Computed values

Crystal & Symmetry & Case & Theory & Remark & Result \\
\hline
silicon carbodiimide nitride & Aea2 & lead substituting for carbon ($\mathrm{Pb_{C}}$) & DD-RSH-CAM & this charge state isn't settled & distance from the Pb atom to its nearest neighbour, N (charge +2) 2.19 Å; displacement of the Pb atom from the lattice site (charge +2) 2.10 Å \\
amorphous SiO$_2$ sandwiched between TiN(001) electrodes with 1.7 additional O atoms/nm² & - & O atom (bonded to 1 Si at 1.62 Å and 1 Ti at 1.88 Å with an angle of 95°; bonded to the added Ti; 4.0 Å into the amorphous SiO2 from the electrode's outer plane) at Ti on Si's site (2.1 Å into the amorphous SiO2 from the electrode's outer plane) in a stack & r2SCAN ΔSCF & atoms' shifts narrowly missed their lab check; one small model of the interface; the oxide's binding energies are probably too high & core-level O 1s binding energy (from the Fermi level, calibrated to one measured line) 530.51 eV \\
NbF$_5$/Si-terminated NbSi$_2$(10-12) with an Cl precoverage of 7.8 nm⁻² & - & supercell area of 1.53 nm² & optB88-vdW//rev-vdW-DF2 & the same calculation in rev-vdW-DF2 missed its lab check on clean surfaces; the surface itself rearranges; the layer rearranges into a lower form than its reference; the layer has a lower arrangement that the search missed & adsorption energy (negative if bound) -0.64 eV \\
aluminum arsenide & - & carbon–vacancy complex ($\mathrm{C_{As}}$–$\mathrm{V_{As}}$), charge +2, Cs symmetry, local vibrational mode: the 2nd highest of 8 & HSE06 at r2SCAN's lattice & the structure may be metastable in r2SCAN & harmonic wavenumber (64-site cell, one k-point) 631 cm-1 \\
monoclinic hafnium oxide & - & lanthanum–hydrogen complex ($\mathrm{La_{Hf}}$–$\mathrm{H_{i}}$), charge -2, C1 symmetry, local vibrational mode: the highest of 3 & r2SCAN meta-GGA & - & harmonic wavenumber 1364 cm-1; harmonic wavenumber (96-site cell, one k-point) 1345 cm-1; harmonic wavenumber (D in place of the defect's H) 982 cm-1 \\
the reaction Ti(N(CH3)2)2Cl2* + H* → Ti(N(CH3)2)2Cl* + HCl* on Al-terminated γ-TiAl(110) precovered with 6.6 H per nm² & - & 1.37 nm² cell & harmonic transition-state theory on optB88-vdW//rev-vdW-DF2 & the same calculation in rev-vdW-DF2 missed its lab check on clean surfaces' barriers; the layer rearranges into a lower form than its reference; the layer has a lower arrangement that the search missed; only an estimate, as no saddle converged; may be too fast, as any rise to the separated fragments isn't counted & log10 of the forward rate constant in s⁻¹ (200 °C, per site at unit coverages) -7.9; log10 of the forward rate constant in s⁻¹ (300 °C, per site at unit coverages) -4.1; log10 of the forward rate constant in s⁻¹ (400 °C, per site at unit coverages) -1.4 \\
diamond (carbon) & - & sulfur–hydrogen complex ($\mathrm{S_{C}}$–$\mathrm{H_{i}}$), charge 0, spin 1/2, about Cs symmetry, nucleus: H with 1 S at 1.28 Å, part of the defect, 1.28 Å from the atom with the most spin & HSE06 hybrid DFT & - & principal ¹H hyperfine value (smallest in size) 3.77 MHz; principal ¹H hyperfine value (middle in size) -11.3 MHz; principal ¹H hyperfine value (largest in size) -14.3 MHz \\
2-atom cobalt nucleus on the clean monoclinic WO$_3$(001) surface & - & lowest-lying isomer found, unreacted with the support & rev-vdW-DF2 & the same calculation in r2SCAN+rVV10 missed its lab check; an atom lies within the surface & energy per atom relative to the bulk metal 1.47 eV; binding energy per atom against free atoms (positive if bound) 3.70 eV \\
α-cristobalite SiO$_2$(101) slab bearing 4.9 single silanols (≡Si-OH) per square nanometer of surface & - & band of the Si-O stretch of OH bonded to Si (the higher in wavenumber of 2 such; one mode per cell) at the reacting site after the step Mg-O-H* + Hf(NMe2)4 → Mg-O-Hf(NMe2)3* + HNMe2 (earlier: MgCp2 binds at O-H and loses Cp as CpH, then H2O replaces the grafted group's Cp with OH, releasing CpH), 1.6 nm² surface cell & rev-vdW-DF2 & the product may have lower forms & mean length of the stretching bonds 1.619 Å \\
the intermediate in the aqueous cleavage of the Mo-N bond of MoO2(OH)-NHMoO2OH (a cluster model of the oxidised surface of a nitride of Mo) by F⁻ & - & 3 further explicit waters, etchant at 1 mol/L, a path on which the metal first binds the new group; at this point: with the bond whole and a new group other than water on the metal & ωB97M-V/SMD//B3LYP-D4 & - & Mo-N Wiberg bond order (bond to the leaving group) 0.23; intrinsic atomic orbital charge on the central Mo 1.89 e; intrinsic atomic orbital charge on the leaving N -0.97 e; Mo-F Wiberg bond order (new bond) 0.51 \\
indium arsenide & - & bismuth substituting for arsenic ($\mathrm{Bi_{As}}$), uncharged & HSE06 (partly with r2SCAN force constants) + T-matrix and Boltzmann transport & the same calculation in r2SCAN missed its lab check & threshold defect concentration (lowering the lattice thermal conductivity at 300 K by 10%) 4.7e+18 cm⁻³; threshold defect concentration (lowering the lattice thermal conductivity at 300 K by 50%) 1.4e+20 cm⁻³ \\
trinickel silicide & Pm-3m & phosphorus at an interstitial site ($\mathrm{P_{i}}$), ground-state configuration, P adjacent to 6 Ni and 2 Si & r2SCAN meta-GGA & rough, from a coarse k-mesh & relaxation volume 20.6 Å³ \\
amorphous In-Ga-Zn oxide (In:Ga:Zn = 1:4:1) & - & O atom (bonded to 3 Ga; 3.80 Å from the defect) at an O vacancy (charge 0; the missing O was bonded to 2 Ga; nearest metals Ga at 1.7 Å, Ga at 1.7 Å, Zn at 2.7 Å, Ga at 2.9 Å and Zn at 3.1 Å) & HSE06 on r2SCAN geometries & such values missed their lab check; a learned potential made the glass & quadrupole coupling C_Q of ¹⁷O 5.26 MHz \\
α-alumina & R-3c & germanium–oxygen complex ($\mathrm{Ge_{Al}}$–$\mathrm{O_{i}}$), charge 0, spin 1/2, about C1 symmetry, nucleus: O with 3 Al at 1.83 to 2.03 Å and 1 Ge at 1.88 Å, 3.89 Å from the atom with the most spin & HSE06 hybrid DFT & this charge is never the stable one & principal ¹⁷O hyperfine value (smallest in size) -16.5 MHz; principal ¹⁷O hyperfine value (middle in size) -16.7 MHz; principal ¹⁷O hyperfine value (largest in size) -34.5 MHz; core-polarization part of the isotropic ¹⁷O hyperfine coupling 4.29 MHz \\
bare (0001)-oriented ruthenium surface & - & N atom (bonded to 2 C and Ta) of intact adsorbed Ta(NtBu)(NEt2)3, at a coverage of 0.63/nm² & r2SCAN ΔSCF on r2SCAN+rVV10 geometries & not checked against measurements & core-level N 1s binding-energy shift (relative to N bonded to 2 C and Ta in gaseous Ta(NtBu)(NEt2)3, after adding the adsorbate-free surface's work function) -0.06 eV; initial-state part of the N 1s shift (relative to N bonded to 2 C and Ta in gaseous Ta(NtBu)(NEt2)3, after adding the adsorbate-free surface's work function) 1.58 eV; final-state (screening) part of the N 1s shift (relative to N bonded to 2 C and Ta in gaseous Ta(NtBu)(NEt2)3, after adding the adsorbate-free surface's work function) -1.64 eV \\
reaction Rh(acac)(CO)2* → Rh(acac)(CO)* + CO* on Rh(211) precovered with 7.3 CO per nm² & - & 1.78 nm² cell, acac: acetylacetonate & r2SCAN+rVV10//rev-vdW-DF2 & the same calculation in rev-vdW-DF2 missed its lab check on clean surfaces' barriers; the slab's lower magnetic state isn't used & activation barrier from the adsorbed reactant 0.18 eV; energy of the transition state relative to the gas-phase reactant -2.92 eV \\